Relaxed structures from a DFT study of Bi on As's site at the Ga core of the Lomer edge dislocation in GaAs (F-43m)

They can include metastable forms and reference structures, such as a clean host or a free molecule. Learned potentials proposed many of the starting structures, and made any amorphous part.

The defect in the dipole's cell (As279BiGa280), relaxed in r2SCAN:
560
Lattice="19.9079 -20.1493 -2.0116 19.9108 20.1493 1.9971 0 0 16.0337" pbc="T T T"
Ga 19.949 -18.004 -0.007
As 22.047 -16.565 -0.007
As 18.074 -16.511 -0.006
Ga 24.431 -12.277 -0.01
Ga 20.442 -12.25 -0.008
Ga 16.548 -12.143 -0.006
Ga 12.632 -11.979 -0.005
As 26.51 -10.877 -0.009
As 18.534 -10.756 -0.006
As 22.452 -10.808 -0.01
As 10.616 -10.675 -0.004
As 14.641 -10.681 -0.006
Ga 8.637 -6.678 -0.003
Ga 12.6 -6.678 -0.005
Ga 16.502 -6.57 -0.006
Ga 20.368 -6.474 -0.008
Ga 24.377 -6.465 -0.01
Ga 28.468 -6.374 -0.01
Ga 32.581 -6.374 -0.011
As 10.618 -5.364 -0.004
As 6.724 -5.234 -0.003
As 14.509 -5.232 -0.005
As 18.355 -5.038 -0.007
As 22.318 -5.026 -0.008
As 26.356 -4.972 -0.01
As 34.692 -4.974 -0.012
As 30.525 -4.851 -0.011
Ga 9.5 -1.369 -0.005
Ga 11.904 -1.306 -0.004
Ga 5.39 -0.926 -0.001
Ga 15.679 -0.825 -0.006
Ga 1.502 -0.743 0
Ga 19.691 -0.743 -0.007
Ga 23.727 -0.698 -0.009
Ga 37.307 -0.7 -0.013
Ga 27.818 -0.62 -0.01
Ga 33.227 -0.62 -0.012
As 19.555 -19.405 1.997
Ga 18.292 -15.095 1.998
Ga 22.257 -15.138 1.998
As 20.328 -13.672 1.997
As 24.331 -13.712 2.007
As 16.477 -13.519 1.999
Ga 18.533 -9.362 1.998
Ga 22.454 -9.362 1.995
Ga 26.499 -9.387 1.995
Ga 30.526 -9.394 1.994
Ga 10.617 -9.334 2.001
Ga 14.63 -9.336 1.998
As 8.607 -8.02 2.001
As 12.627 -8.021 1.999
As 16.581 -7.937 1.999
As 20.47 -7.897 1.996
As 24.463 -7.924 1.995
As 28.511 -7.87 1.994
Ga 10.627 -4.058 2.022
Ga 6.84 -3.877 2.001
Ga 14.407 -3.885 2.011
Ga 18.163 -3.625 1.996
Ga 22.13 -3.594 1.996
Ga 26.22 -3.517 1.994
Ga 34.827 -3.519 1.993
Ga 30.525 -3.358 1.993
As 8.8 -2.548 2.018
As 12.46 -2.546 2.024
As 5.086 -2.257 2.035
As 16.113 -2.217 1.998
As 20.049 -2.148 1.997
As 24.058 -2.116 1.995
As 36.986 -2.119 1.991
As 28.222 -2.022 1.994
As 32.825 -2.022 1.993
Ga 13.059 1.907 2.006
Ga 4.058 2.095 2.008
Ga 17.18 2.097 1.997
Ga 21.191 2.145 1.996
Ga 25.129 2.205 1.996
Ga 35.923 2.206 1.99
Ga 28.793 2.681 1.994
Ga 32.261 2.683 1.992
As 10.646 3.161 2.03
As 6.236 3.506 2.034
As 14.994 3.47 1.999
As 19.097 3.583 1.998
As 23.068 3.635 1.997
As 26.77 3.931 1.995
As 34.283 3.934 1.992
As 30.527 4.278 1.993
Ga 8.601 7.729 2.005
Ga 12.636 7.73 2.001
Ga 16.709 7.866 1.999
Ga 20.702 7.897 1.997
Ga 24.596 8.005 1.995
Ga 28.512 8.169 1.994
As 10.618 9.252 2.001
As 14.633 9.272 2
As 18.687 9.334 1.998
As 22.609 9.393 1.996
As 26.503 9.468 1.995
Ga 24.639 13.578 1.995
Ga 16.763 13.681 1.999
Ga 20.768 13.666 1.997
As 18.821 15.12 1.998
As 22.777 15.101 1.997
Ga 8.244 2.038 2.149
Ga 19.953 -18.004 4.001
As 22.046 -16.564 4.001
As 18.076 -16.513 4.001
Ga 24.424 -12.265 4.007
Ga 20.441 -12.248 4.002
Ga 16.547 -12.143 4.003
Ga 12.632 -11.979 4.004
As 26.509 -10.873 4.001
As 18.532 -10.755 4.003
As 22.446 -10.8 4.004
As 10.616 -10.676 4.005
As 14.64 -10.681 4.003
Ga 8.632 -6.684 4.01
Ga 12.608 -6.691 4.011
Ga 16.507 -6.574 4.008
Ga 20.367 -6.472 3.999
Ga 24.377 -6.464 3.999
Ga 28.468 -6.372 3.998
Ga 32.582 -6.373 3.997
As 10.624 -5.386 4.021
As 6.726 -5.233 4.009
As 14.513 -5.24 4.014
As 18.355 -5.037 4.001
As 22.318 -5.025 4
As 26.356 -4.971 3.998
As 34.693 -4.973 3.997
As 30.525 -4.85 3.997
Ga 9.403 -1.236 4.001
Ga 11.838 -1.243 4.006
Ga 5.549 -0.819 4.012
Ga 15.679 -0.825 4.003
Ga 1.537 -0.748 4.007
Ga 19.691 -0.743 4.001
Ga 23.727 -0.698 4
Ga 37.323 -0.699 3.995
Ga 27.818 -0.62 3.998
Ga 33.233 -0.619 3.996
As 7.758 0.539 4.043
As 13.483 0.527 4.008
As 3.675 0.696 4.011
As 17.553 0.694 4.001
As 21.585 0.745 4
As 25.622 0.816 4
As 35.43 0.818 3.995
As 29.284 1.343 3.998
As 31.771 1.345 3.997
Ga 10.634 4.673 4.027
Ga 6.385 4.947 4.023
Ga 14.832 4.913 4.005
Ga 18.884 5.007 4.002
Ga 22.851 5.051 4.001
Ga 26.68 5.304 3.999
Ga 34.373 5.306 3.996
Ga 30.527 5.577 3.997
As 8.58 6.231 4.013
As 12.664 6.237 4.013
As 16.795 6.413 4.003
As 20.813 6.474 4.002
As 24.665 6.628 3.999
As 28.516 6.835 3.998
As 32.536 6.837 3.997
Ga 14.643 10.761 4.004
Ga 18.685 10.779 4.003
Ga 22.61 10.785 4.001
Ga 26.515 10.813 3.999
As 16.679 12.222 4.004
As 20.667 12.244 4.002
As 24.562 12.212 4
As 12.631 12.279 4.005
Ga 22.956 16.494 4.017
Ga 19.005 16.551 4.003
As 21.084 17.994 4.002
As 19.556 -19.405 6.006
Ga 18.294 -15.098 6.005
Ga 22.26 -15.139 6.004
As 20.33 -13.673 6.005
As 24.345 -13.728 6.004
As 16.479 -13.522 6.006
Ga 18.534 -9.364 6.008
Ga 22.448 -9.353 6.004
Ga 26.499 -9.382 6.003
Ga 30.526 -9.391 6.002
Ga 10.616 -9.337 6.011
Ga 14.632 -9.341 6.01
As 8.605 -8.025 6.013
As 12.629 -8.029 6.014
As 16.582 -7.94 6.011
As 20.466 -7.892 6.005
As 24.462 -7.921 6.003
As 28.511 -7.867 6.002
Ga 10.617 -4.034 6.01
Ga 6.848 -3.867 6.009
Ga 14.388 -3.867 6.009
Ga 18.16 -3.625 6.006
Ga 22.129 -3.594 6.004
Ga 26.22 -3.517 6.003
Ga 34.831 -3.518 6.001
Ga 30.526 -3.357 6.002
As 8.794 -2.514 6.005
As 12.441 -2.517 6.011
As 5.121 -2.219 6.012
As 16.11 -2.215 6.007
As 20.047 -2.147 6.006
As 24.057 -2.116 6.004
As 36.993 -2.117 5.999
As 28.223 -2.022 6.003
As 32.829 -2.021 6.001
Ga 8.184 1.913 6.033
Ga 13.046 1.914 6.009
Ga 4.059 2.103 6.014
Ga 17.177 2.098 6.005
Ga 21.19 2.145 6.005
Ga 25.129 2.204 6.004
Ga 35.925 2.206 5.999
Ga 28.794 2.68 6.002
Ga 32.261 2.682 6.001
As 10.618 3.12 6.012
As 6.243 3.478 6.012
As 14.991 3.468 6.008
As 19.096 3.583 6.006
As 23.068 3.635 6.005
As 26.771 3.93 6.002
As 34.284 3.933 6
As 30.527 4.277 6.001
Ga 8.6 7.733 6.014
Ga 12.64 7.736 6.015
Ga 16.71 7.866 6.008
Ga 20.702 7.897 6.006
Ga 24.597 8.005 6.004
Ga 28.511 8.169 6.002
As 10.618 9.254 6.012
As 14.636 9.276 6.011
As 18.688 9.334 6.007
As 22.61 9.392 6.005
As 26.503 9.467 6.003
Ga 24.642 13.577 6.007
Ga 16.764 13.682 6.008
Ga 20.763 13.66 6.012
As 18.821 15.12 6.007
As 22.773 15.091 6.018
Ga 19.953 -18.004 8.01
As 22.046 -16.564 8.008
As 18.075 -16.513 8.01
Ga 20.443 -12.251 8.009
Ga 24.425 -12.265 8
Ga 16.55 -12.148 8.011
Ga 12.632 -11.982 8.012
As 26.509 -10.873 8.004
As 18.535 -10.758 8.01
As 22.447 -10.8 8.004
As 10.615 -10.68 8.013
As 14.643 -10.688 8.011
Ga 8.633 -6.679 8.014
Ga 12.599 -6.679 8.012
Ga 16.499 -6.567 8.012
Ga 20.366 -6.472 8.011
Ga 24.376 -6.463 8.008
Ga 28.468 -6.372 8.007
Ga 32.583 -6.373 8.006
As 10.616 -5.367 8.013
As 6.729 -5.226 8.014
As 14.504 -5.228 8.012
As 18.353 -5.036 8.011
As 22.316 -5.024 8.009
As 26.356 -4.971 8.007
As 34.695 -4.973 8.005
As 30.526 -4.85 8.006
Ga 9.397 -1.242 8.013
Ga 11.831 -1.24 8.013
Ga 5.551 -0.825 8.016
Ga 15.675 -0.821 8.011
Ga 1.543 -0.742 8.017
Ga 19.689 -0.742 8.01
Ga 23.726 -0.697 8.008
Ga 37.325 -0.698 8.004
Ga 27.819 -0.62 8.007
Ga 33.234 -0.619 8.005
As 7.747 0.526 8.015
As 13.478 0.53 8.011
As 3.679 0.696 8.017
As 17.552 0.695 8.01
As 21.584 0.745 8.009
As 25.622 0.817 8.009
As 35.431 0.818 8.003
As 29.284 1.343 8.006
As 31.771 1.346 8.005
Ga 10.62 4.645 8.013
Ga 6.401 4.919 8.015
Ga 14.829 4.913 8.011
Ga 18.883 5.006 8.01
Ga 22.85 5.05 8.009
Ga 26.68 5.302 8.007
Ga 34.375 5.305 8.004
Ga 30.527 5.576 8.005
As 8.581 6.224 8.014
As 12.654 6.225 8.012
As 16.794 6.411 8.011
As 20.812 6.473 8.01
As 24.665 6.626 8.007
As 28.516 6.834 8.006
As 32.537 6.835 8.004
Ga 14.646 10.766 8.013
Ga 18.685 10.777 8.013
Ga 22.61 10.784 8.01
Ga 26.514 10.809 8.01
As 16.681 12.224 8.012
As 20.667 12.241 8.014
As 24.563 12.209 8.01
As 12.632 12.281 8.013
Ga 22.981 16.519 8.01
Ga 19.013 16.553 8.011
As 21.095 17.999 8.01
As 19.555 -19.405 10.014
Ga 18.292 -15.096 10.014
Ga 22.258 -15.139 10.012
As 20.328 -13.673 10.014
As 24.332 -13.712 10.001
As 16.478 -13.521 10.016
Ga 18.535 -9.365 10.013
Ga 22.454 -9.362 10.013
Ga 26.5 -9.387 10.01
Ga 30.526 -9.395 10.009
Ga 10.616 -9.337 10.015
Ga 14.633 -9.341 10.012
As 8.605 -8.025 10.015
As 12.63 -8.029 10.01
As 16.583 -7.941 10.011
As 20.471 -7.897 10.014
As 24.463 -7.924 10.012
As 28.511 -7.87 10.01
Ga 10.617 -4.034 10.016
Ga 6.847 -3.867 10.019
Ga 14.388 -3.867 10.015
Ga 18.159 -3.625 10.014
Ga 22.129 -3.594 10.013
Ga 26.22 -3.517 10.011
Ga 34.831 -3.518 10.009
Ga 30.526 -3.357 10.01
As 8.793 -2.515 10.02
As 12.441 -2.517 10.015
As 5.121 -2.219 10.019
As 16.109 -2.215 10.014
As 20.047 -2.147 10.014
As 24.057 -2.116 10.013
As 36.993 -2.117 10.008
As 28.223 -2.022 10.011
As 32.829 -2.021 10.009
Ga 8.184 1.913 9.996
Ga 13.046 1.914 10.014
Ga 4.059 2.103 10.019
Ga 17.177 2.098 10.014
Ga 21.19 2.145 10.013
Ga 25.129 2.204 10.013
Ga 35.925 2.206 10.007
Ga 28.794 2.68 10.011
Ga 32.261 2.683 10.01
As 10.618 3.12 10.014
As 6.243 3.478 10.018
As 14.991 3.468 10.015
As 19.096 3.583 10.014
As 23.068 3.635 10.014
As 26.771 3.93 10.011
As 34.284 3.933 10.009
As 30.527 4.277 10.01
Ga 8.6 7.732 10.014
Ga 12.64 7.736 10.01
Ga 16.708 7.864 10.015
Ga 20.701 7.895 10.014
Ga 24.595 8.001 10.012
Ga 28.511 8.166 10.011
As 10.618 9.254 10.015
As 14.635 9.275 10.013
As 18.686 9.331 10.015
As 22.609 9.389 10.013
As 26.502 9.462 10.012
Ga 24.646 13.582 10.012
Ga 16.767 13.683 10.017
Ga 20.773 13.67 10.015
As 18.825 15.122 10.015
As 22.787 15.107 10.014
Ga 19.95 -18.004 12.019
As 22.048 -16.565 12.017
As 18.074 -16.512 12.018
Ga 24.431 -12.278 12.017
Ga 20.442 -12.25 12.018
Ga 16.548 -12.143 12.02
Ga 12.632 -11.979 12.02
As 26.51 -10.877 12.015
As 18.534 -10.756 12.019
As 22.452 -10.808 12.017
As 10.616 -10.676 12.021
As 14.64 -10.681 12.02
Ga 8.632 -6.684 12.018
Ga 12.609 -6.691 12.013
Ga 16.507 -6.574 12.014
Ga 20.369 -6.474 12.017
Ga 24.377 -6.465 12.016
Ga 28.468 -6.374 12.015
Ga 32.582 -6.375 12.013
As 10.624 -5.387 12.005
As 6.725 -5.234 12.019
As 14.514 -5.24 12.01
As 18.356 -5.038 12.018
As 22.318 -5.025 12.017
As 26.356 -4.972 12.015
As 34.692 -4.974 12.013
As 30.525 -4.851 12.014
Ga 9.403 -1.236 12.024
Ga 11.837 -1.243 12.02
Ga 5.549 -0.819 12.019
Ga 15.679 -0.825 12.019
Ga 1.537 -0.747 12.026
Ga 19.691 -0.742 12.018
Ga 23.727 -0.697 12.017
Ga 37.323 -0.699 12.012
Ga 27.818 -0.62 12.015
Ga 33.233 -0.619 12.014
As 7.758 0.539 11.986
As 13.483 0.527 12.015
As 3.675 0.696 12.022
As 17.553 0.694 12.018
As 21.585 0.745 12.017
As 25.622 0.817 12.017
As 35.43 0.819 12.011
As 29.284 1.343 12.015
As 31.771 1.346 12.014
Ga 10.634 4.674 11.999
Ga 6.385 4.947 12.007
Ga 14.831 4.912 12.018
Ga 18.883 5.006 12.019
Ga 22.85 5.05 12.018
Ga 26.68 5.303 12.016
Ga 34.374 5.306 12.013
Ga 30.527 5.576 12.015
As 8.58 6.231 12.015
As 12.664 6.237 12.011
As 16.795 6.411 12.02
As 20.813 6.473 12.019
As 24.665 6.626 12.017
As 28.516 6.834 12.016
As 32.536 6.835 12.014
Ga 14.643 10.761 12.02
Ga 18.684 10.777 12.017
Ga 22.61 10.784 12.015
Ga 26.514 10.809 12.014
As 16.679 12.221 12.02
As 20.666 12.24 12.014
As 24.563 12.209 12.013
As 12.631 12.279 12.021
Ga 22.981 16.519 12.017
Ga 19.013 16.553 12.019
As 21.095 18 12.017
Ga 8.246 2.037 13.881
As 19.526 -19.402 14.023
Ga 18.294 -15.096 14.022
Ga 22.262 -15.141 14.022
As 20.332 -13.674 14.022
As 24.35 -13.735 14.021
As 16.479 -13.52 14.024
Ga 18.533 -9.363 14.023
Ga 22.453 -9.362 14.021
Ga 26.5 -9.388 14.02
Ga 30.525 -9.395 14.018
Ga 10.617 -9.334 14.025
Ga 14.63 -9.336 14.024
As 8.607 -8.02 14.026
As 12.627 -8.021 14.025
As 16.581 -7.937 14.023
As 20.47 -7.897 14.022
As 24.463 -7.925 14.02
As 28.511 -7.87 14.019
Ga 10.627 -4.058 14.004
Ga 6.84 -3.877 14.027
Ga 14.407 -3.885 14.013
Ga 18.163 -3.626 14.022
Ga 22.131 -3.595 14.021
Ga 26.22 -3.517 14.02
Ga 34.827 -3.519 14.017
Ga 30.525 -3.358 14.018
As 8.8 -2.548 14.007
As 12.46 -2.546 14.002
As 5.086 -2.257 13.996
As 16.114 -2.217 14.022
As 20.05 -2.148 14.022
As 24.058 -2.116 14.021
As 36.986 -2.119 14.015
As 28.222 -2.022 14.02
As 32.825 -2.022 14.017
Ga 13.059 1.907 14.017
Ga 4.058 2.095 14.026
Ga 17.18 2.097 14.023
Ga 21.191 2.145 14.022
Ga 25.129 2.205 14.022
Ga 35.923 2.206 14.016
Ga 28.793 2.681 14.019
Ga 32.261 2.682 14.019
As 10.646 3.162 13.996
As 6.237 3.505 13.997
As 14.994 3.469 14.024
As 19.097 3.583 14.023
As 23.068 3.635 14.022
As 26.77 3.93 14.02
As 34.283 3.933 14.018
As 30.527 4.277 14.019
Ga 8.601 7.729 14.022
Ga 12.636 7.73 14.024
Ga 16.709 7.865 14.023
Ga 20.702 7.897 14.022
Ga 24.596 8.005 14.021
Ga 28.511 8.169 14.02
As 10.618 9.252 14.025
As 14.633 9.272 14.024
As 18.687 9.334 14.023
As 22.609 9.392 14.02
As 26.503 9.467 14.02
Ga 24.642 13.577 14.017
Ga 16.763 13.681 14.024
Ga 20.763 13.66 14.017
As 18.821 15.119 14.022
As 22.773 15.091 14.009
As 13.479 0.525 16.028
Bi 7.73 0.551 16.032
As 3.62 0.695 16.034
As 17.554 0.693 16.027
As 21.585 0.745 16.026
As 25.622 0.817 16.026
As 35.419 0.82 16.02
As 29.281 1.344 16.023
As 31.767 1.345 16.022
Ga 10.616 4.658 16.03
Ga 6.411 4.913 16.032
Ga 14.83 4.912 16.028
Ga 18.883 5.007 16.027
Ga 22.85 5.051 16.026
Ga 26.68 5.304 16.024
Ga 34.374 5.306 16.022
Ga 30.527 5.578 16.023
As 8.582 6.228 16.031
As 12.656 6.225 16.029
As 16.794 6.412 16.028
As 20.813 6.474 16.027
As 24.665 6.628 16.025
As 28.516 6.835 16.024
As 32.537 6.836 16.022
Ga 14.643 10.76 16.029
Ga 18.685 10.779 16.028
Ga 22.61 10.785 16.025
Ga 26.515 10.813 16.025
As 16.678 12.221 16.028
As 20.667 12.243 16.026
As 24.562 12.211 16.023
As 12.631 12.278 16.029
Ga 22.956 16.494 16.01
Ga 19.005 16.551 16.026
As 21.084 17.994 16.026
